Calculated properties

In2Ga4AlN7 (Imm2) by r²SCAN (remark: doubtful) → static relative permittivity 10.9
LiSrAs (P-6m2), on the lattice of LiBaAs by PBEsol (remark: doubtful) → static relative permittivity 33.0
strontium oxide (SrO2) (Cmcm), -1% [100] uniaxial strain by r²SCAN+D4 → static relative permittivity 6.4
CaMg2P2 (P-3m1) by PBEsol → static relative permittivity 14.8
yttrium gallium nitride (YGa3N4) (Pmm2) by r²SCAN+D3(BJ) → static relative permittivity 11.5
lithium gold selenide (Li3AuSe2) (R-3c) by PBEsol → static relative permittivity 12.0
BeCd2S3 (P3m1) by PBEsol → static relative permittivity 10.0
cesium potassium chloride (CsK3Cl4) (Cmmm) by r²SCAN → static relative permittivity 5.4
tetragonal YNbO4 (I41/a), +0.75% uniaxial strain along [001] by r²SCAN+D3(BJ) → static relative permittivity 18.8
two-layer pseudowollastonite (CaSiO3) (C2/c), +2% biaxial strain in the (001) plane by PBEsol → static relative permittivity 11.4; vs experiment: unstrained CaSiO3 (α, C2/c): static permittivity 6.82 (ceramic, microwave frequency)
Cs2NaInH6 (Fm-3m), at 3 GPa by r²SCAN+D3(BJ)-ATM → static relative permittivity 8.3
beryllium zinc selenide (BeZnSe2) (P-4m2) by PBEsol → static relative permittivity 9.1
CsRbN3I (P4212) by PBEsol → static relative permittivity 7.0
beta-Al2TiO5 (Cmcm), -1% [001] uniaxial strain by r²SCAN → static relative permittivity 13.4
Na2SnTeO6 (R3), -1% [0001] uniaxial strain by PBEsol → static relative permittivity 8.0
PbMg3SSe3 (Pmm2) by r²SCAN → static relative permittivity 8.8
wurtzite ZnSe (P63mc), +0.5% uniaxial strain along [11-20] by r²SCAN → static relative permittivity 9.3; vs experiment: unstrained ZnSe (F-43m): static permittivity 9.2 (300 K)
thallium gallium chloride (TlGaCl6) (R-3) by PBEsol (remark: doubtful) → static relative permittivity 21.3
LiLuC2O6 (R-3), +2.4% [0001] uniaxial strain, lateral dimensions fixed by r²SCAN → static relative permittivity 11.5
baddeleyite-type NbNO (P21/c), +1.5% biaxial strain in the (010) plane, other dimensions held by r²SCAN+D3(BJ) → static relative permittivity 30.3
cubic CdO2 (Pa-3) by r²SCAN → static relative permittivity 9.2
LuNaSSe (R-3m) by PBEsol → static relative permittivity 13.6
Ca2ThTe3S (Amm2) by r²SCAN → static relative permittivity 12.0
Na2YBiTe3Se (Pm), +2% biaxial strain in the (010) plane, other dimensions held by PBEsol → static relative permittivity 24.2
Li2AlGaS3Se (P1) by r²SCAN → static relative permittivity 7.1
silver aluminum gallium oxide (Ag3AlGa2O6) (C2/m), -1% [001] uniaxial strain by r²SCAN → static relative permittivity 10.4
orthorhombic BeSiN2 (Pna21), at 5 GPa by PBEsol → static relative permittivity 8.6
Mg3BeN2O (P4/mmm) by PBEsol → static relative permittivity 12.1
Ba2SnF8 (C2/m) by r²SCAN → static relative permittivity 6.5
MgLa2SiO6 (I4/m), ε_biax = +1.2% in the (001) plane by PBEsol → static relative permittivity 27.8
Mg3CdZn2Se6 (P1) by PBEsol → static relative permittivity 8.7
KAgSnF6 (P312) by PBEsol → static relative permittivity 6.1